Computed values

scalar-relativistic ωB97M-V gives the isolated neutral S–Ni diatomic system (lowest-lying state found, measured from the free-atom dissociation limit) (remark: not checked against measurements) a potential energy of interaction with the atoms 0.2 Å apart of 8531.9 eV, a potential energy of interaction with the atoms 0.25 Å apart of 5340.5 eV, a potential energy of interaction with the atoms 0.3 Å apart of 3488.8 eV, a potential energy of interaction with the atoms 0.35 Å apart of 2346.0 eV, a potential energy of interaction with the atoms 0.4 Å apart of 1623.0 eV and a potential energy of interaction with the atoms 0.45 Å apart of 1161.2 eV.
DFT-HSE06 gives zirconium at the gallium position in IGZO (space group R3m, no. 160) (remark: a further charge may be stable; this method missed its lab check) a q_max (stable charge states) of 1 e and a lowest stable defect charge state of 0.00 e.